{"formula": "Cl6InK4Tl", "sg": "C2/m, No. 12", "case": "+0.5% biaxial strain in the (010) plane", "xc": "PET-OMAD-S (machine-learned potential)", "energy relative to the unstrained cell [meV/atom]": 0.157, "mean in-plane stress, positive in tension [GPa]": 0.160}
{"formula": "SSe5V3", "sg": "Cm, No. 8", "xc": "r2SCAN+D3(BJ)", "volume [Å³/atom]": 19.9}